When an O atom (bonded to 1 In and 2 Ga; 3.34 Å from the defect) at an O vacancy holding one H (charge +1; as H on metal; the missing O was bonded to 2 In and 2 Ga; nearest metals Ga at 1.8 Å, In at 2.1 Å, Ga at 2.3 Å, In at 2.5 Å and In at 3.6 Å) in melt-quenched amorphous InGaZnO4 (quench rate 270 K/ps) is calculated with HSE06 on r2SCAN geometries (remark: such values missed their lab check; a learned potential made the glass), the nuclear quadrupole coupling constant C_Q of ¹⁷O is 5.85 MHz.